Simulation summary

[SCAN] MoNbS₄, 2D form: theoretical smallest direct gap = 0.321 eV
[hybrid DFT (HSE06)] trigonal Al₂BP₃ (P3m1): theoretical smallest direct gap = 2.095 eV